## SiO₂ (amorphous, free surface OH: 1.4 nm⁻²), etch step (*O)3SiF + HF(g) → (*O)2SiF2 + *OH (HF breaking the Si-O back bond), at the Si that starts bonded to F at 1.58, O at 1.62, O at 1.64 and O at 1.66 Å, whose 1.66 Å bond breaks, 1.45 nm² cell
r2SCAN+rVV10 results
remark: one patch of a glass that a learned potential made; one site of one small amorphous model; the surface is metastable, as it has a lower form
highest occupied level of the slab relative to the vacuum level before reaction: -8.06 eV
LUMO level of the slab before the etch step (E_vac = 0): -2.29 eV
change in the slab's outward dipole per simulation cell on going from the unreacted surface to the saddle point: 0.00 e Å

## FeCl₂(101̄4) slab, 1.50 nm² cell
HSE06-D3(BJ)//r2SCAN+rVV10 results
valence band maximum of the slab relative to vacuum: -7.01 eV
E_CBM − E_vac of the slab: -3.72 eV